formula, theory, remark, result
F-43m GaN(110) deposited on Pnma YScO3(100), r2SCAN+rVV10, -, work of separation 2.17 J/m2; shortest interatomic distance across the interface 1.85 Å; dipole potential step across the interface 1.08 eV
Fm-3m Au(110) on P-4m2 InGaP2(100) [zincblende (110)], r2SCAN+rVV10, this method failed a lab check: work of separation, work of separation 1.63 J/m2
P-6m2 WC(10-10) deposited on Fm-3m ThP(100), r2SCAN+rVV10, -, work of separation 2.65 J/m2; shortest interatomic distance across the interface 2.67 Å; work function difference (WC minus ThP) 2.47 eV
I4/mmm In(110) on Pm-3m ErMg(100), r2SCAN+rVV10, -, work of separation 2.34 J/m2; shortest interatomic distance across the interface 3.03 Å; work function difference (In minus ErMg) 0.984 eV
Fm-3m SrSe(100) deposited on F-43m AlSb(100), r2SCAN+rVV10, -, work of separation 0.715 J/m2; shortest interatomic distance across the interface 2.53 Å; dipole potential step across the interface -2.11 eV
Pm-3m Ba3SnO(100) on P4/mmm MnPt(001), r2SCAN+rVV10, -, work of separation 2.41 J/m2; shortest interatomic distance across the interface 2.79 Å; work function difference (Ba3SnO minus MnPt) -2.28 eV
P-6m2 MoP(10-10) deposited on Fm-3m NaF(100), r2SCAN+rVV10, this method failed a lab check: work of separation, work of separation 0.288 J/m2
R-3m PtCoO2(11-20) deposited on P4_2/mnm MgSb2O6(100), r2SCAN+rVV10, this method failed a lab check: work of separation, work of separation 1.37 J/m2
Mo2C(111) with an Ag(001) overlayer, r2SCAN+rVV10, -, work of separation 2.48 J/m2; work of adhesion (limited to the metal's work of cohesion) 2.48 J/m2; contact angle (CA) 23.4 deg; interfacial separation 1.36 Å
P4/mmm TiAlN2(001) [rock salt (100)] deposited on Fm-3m MgO(100), r2SCAN+rVV10, this method failed a lab check: work of separation, work of separation 2.99 J/m2
Cmcm YSi(010) on Pnma FeB(210), r2SCAN+rVV10, -, work of separation 2.79 J/m2; shortest interatomic distance across the interface 2.61 Å; work function difference (YSi minus FeB) -2.68 eV
Fm-3m Cu(111) on P63/mmc Pt2Si3(0001), r2SCAN+rVV10, -, work of separation 2.71 J/m2; shortest interatomic distance across the interface 2.23 Å; work function difference (Cu minus Pt2Si3) 0.517 eV
P-3m1 Sc2C(0001) on P6/mmm SrAg5(0001), r2SCAN+rVV10, -, work of separation 2.60 J/m2; shortest interatomic distance across the interface 2.93 Å; work function difference (Sc2C minus SrAg5) 0.112 eV
bilayer Li3TeO3(OH), r2SCAN+rVV10, -, work of separation 0.307 J/m2; shear stiffness per unit area 38.4 GPa/nm; interlayer gap measured between outermost atom centers 0.529 Å
P4_2/mnm SnO2(100) deposited on F-43m AlAs(110), r2SCAN+rVV10, -, work of separation 1.51 J/m2; shortest interatomic distance across the interface 1.76 Å; dipole potential step across the interface 0.455 eV
Fm-3m BaF2(111) on P-3m1 SnSe2(0001), r2SCAN+rVV10, -, work of separation 0.232 J/m2; shortest interatomic distance across the interface 3.07 Å; dipole potential step across the interface -0.139 eV